Task: estimate the r²SCAN result for layered perovskite BaIn2La2O7.
Answer: vibrational contribution to the free energy at 50 K 49 meV per atom, vibrational contribution to the free energy at 100 K 46 meV per atom, vibrational contribution to the free energy at 200 K 32 meV per atom, vibrational contribution to the free energy at 298 K 9 meV per atom, vibrational contribution to the free energy at 600 K -100 meV per atom and vibrational contribution to the free energy at 1000 K -303 meV per atom

Task: estimate the r²SCAN result for rhombohedral thallium hexafluoroarsenate (R-3, no. 148).
Answer: vibrational contribution to the free energy at 50 K 55 meV per atom, vibrational contribution to the free energy at 100 K 50 meV per atom, vibrational contribution to the free energy at 200 K 31 meV per atom, vibrational contribution to the free energy at 298 K 4 meV per atom, vibrational contribution to the free energy at 600 K -115 meV per atom and vibrational contribution to the free energy at 1000 K -329 meV per atom

Q: What does r²SCAN give for hexagonal AlGd3S7V (P63, no. 173)?
A: The vibrational contribution to the free energy at 50 K is 39 meV per atom, the vibrational contribution to the free energy at 100 K is 36 meV per atom, the vibrational contribution to the free energy at 200 K is 21 meV per atom, the vibrational contribution to the free energy at 298 K is -5 meV per atom, the vibrational contribution to the free energy at 600 K is -125 meV per atom and the vibrational contribution to the free energy at 1000 K is -343 meV per atom.

Task: estimate the r2SCAN+rVV10 result for hexagonal CsGdS2 (P63/mmc, no. 194).
Answer: vibrational contribution to the free energy at 50 K 27 meV per atom, vibrational contribution to the free energy at 100 K 22 meV per atom, vibrational contribution to the free energy at 200 K -1 meV per atom, vibrational contribution to the free energy at 298 K -35 meV per atom, vibrational contribution to the free energy at 600 K -182 meV per atom and vibrational contribution to the free energy at 1000 K -437 meV per atom

Task: estimate the r²SCAN result for orthorhombic CaLiN (Pnma, no. 62).
Answer: vibrational contribution to the free energy at 50 K 63 meV per atom, vibrational contribution to the free energy at 100 K 62 meV per atom, vibrational contribution to the free energy at 200 K 55 meV per atom, vibrational contribution to the free energy at 298 K 40 meV per atom, vibrational contribution to the free energy at 600 K -43 meV per atom and vibrational contribution to the free energy at 1000 K -209 meV per atom

Q: What does r²SCAN give for tetragonal Ge2O7Sr3 (I4/mmm, no. 139)?
A: The vibrational contribution to the free energy at 50 K is 60 meV per atom, the vibrational contribution to the free energy at 100 K is 58 meV per atom, the vibrational contribution to the free energy at 200 K is 49 meV per atom, the vibrational contribution to the free energy at 298 K is 32 meV per atom, the vibrational contribution to the free energy at 600 K is -59 meV per atom and the vibrational contribution to the free energy at 1000 K is -235 meV per atom.

Q: What does r2SCAN+U give for nickelaustinite AsCaHNiO5?
A: The vibrational contribution to the free energy at 50 K is 98 meV per atom, the vibrational contribution to the free energy at 100 K is 97 meV per atom, the vibrational contribution to the free energy at 200 K is 90 meV per atom, the vibrational contribution to the free energy at 298 K is 75 meV per atom, the vibrational contribution to the free energy at 600 K is -1 meV per atom and the vibrational contribution to the free energy at 1000 K is -155 meV per atom.

Q: What does r²SCAN give for cubic HfRu2Si (Fm-3m, no. 225)?
A: The vibrational contribution to the free energy at 50 K is 38 meV per atom, the vibrational contribution to the free energy at 100 K is 36 meV per atom, the vibrational contribution to the free energy at 200 K is 22 meV per atom, the vibrational contribution to the free energy at 298 K is -2 meV per atom, the vibrational contribution to the free energy at 600 K is -118 meV per atom and the vibrational contribution to the free energy at 1000 K is -331 meV per atom.

Q: What does r²SCAN give for monoclinic AsCdCsO4 (P21/m, no. 11)?
A: The vibrational contribution to the free energy at 50 K is 57 meV per atom, the vibrational contribution to the free energy at 100 K is 53 meV per atom, the vibrational contribution to the free energy at 200 K is 36 meV per atom, the vibrational contribution to the free energy at 298 K is 10 meV per atom, the vibrational contribution to the free energy at 600 K is -105 meV per atom and the vibrational contribution to the free energy at 1000 K is -313 meV per atom.

Q: What does r2SCAN+U give for rhombohedral Ca3MgMnO6 (R-3c, no. 167)?
A: The vibrational contribution to the free energy at 50 K is 65 meV per atom, the vibrational contribution to the free energy at 100 K is 64 meV per atom, the vibrational contribution to the free energy at 200 K is 57 meV per atom, the vibrational contribution to the free energy at 298 K is 42 meV per atom, the vibrational contribution to the free energy at 600 K is -39 meV per atom and the vibrational contribution to the free energy at 1000 K is -202 meV per atom.

Q: What does r²SCAN give for monoclinic TaW3 (P2/m, no. 10)?
A: The vibrational contribution to the free energy at 50 K is 30 meV per atom, the vibrational contribution to the free energy at 100 K is 27 meV per atom, the vibrational contribution to the free energy at 200 K is 9 meV per atom, the vibrational contribution to the free energy at 298 K is -19 meV per atom, the vibrational contribution to the free energy at 600 K is -150 meV per atom and the vibrational contribution to the free energy at 1000 K is -384 meV per atom.

Task: estimate the r2SCAN+U result for cubic Ga4LaMn3O12 (Im-3, no. 204).
Answer: vibrational contribution to the free energy at 50 K 68 meV per atom, vibrational contribution to the free energy at 100 K 67 meV per atom, vibrational contribution to the free energy at 200 K 60 meV per atom, vibrational contribution to the free energy at 298 K 45 meV per atom, vibrational contribution to the free energy at 600 K -36 meV per atom and vibrational contribution to the free energy at 1000 K -199 meV per atom

Task: estimate the r²SCAN result for cubic Al20LaV2 (Fd-3m, no. 227).
Answer: vibrational contribution to the free energy at 50 K 44 meV per atom, vibrational contribution to the free energy at 100 K 42 meV per atom, vibrational contribution to the free energy at 200 K 30 meV per atom, vibrational contribution to the free energy at 298 K 9 meV per atom, vibrational contribution to the free energy at 600 K -98 meV per atom and vibrational contribution to the free energy at 1000 K -297 meV per atom

Q: What does r2SCAN+U give for triclinic InO5PV (P-1, no. 2)?
A: The vibrational contribution to the free energy at 50 K is 83 meV per atom, the vibrational contribution to the free energy at 100 K is 82 meV per atom, the vibrational contribution to the free energy at 200 K is 75 meV per atom, the vibrational contribution to the free energy at 298 K is 61 meV per atom, the vibrational contribution to the free energy at 600 K is -15 meV per atom and the vibrational contribution to the free energy at 1000 K is -169 meV per atom.

Q: What does r²SCAN give for tetragonal terbium(III) arsenate (I41/amd, no. 141)?
A: The vibrational contribution to the free energy at 50 K is 72 meV per atom, the vibrational contribution to the free energy at 100 K is 71 meV per atom, the vibrational contribution to the free energy at 200 K is 61 meV per atom, the vibrational contribution to the free energy at 298 K is 44 meV per atom, the vibrational contribution to the free energy at 600 K is -42 meV per atom and the vibrational contribution to the free energy at 1000 K is -211 meV per atom.

Q: What does r²SCAN give for SnGeO3 (C2/c)?
A: The vibrational contribution to the free energy at 50 K is 62 meV per atom, the vibrational contribution to the free energy at 100 K is 60 meV per atom, the vibrational contribution to the free energy at 200 K is 47 meV per atom, the vibrational contribution to the free energy at 298 K is 27 meV per atom, the vibrational contribution to the free energy at 600 K is -73 meV per atom and the vibrational contribution to the free energy at 1000 K is -261 meV per atom.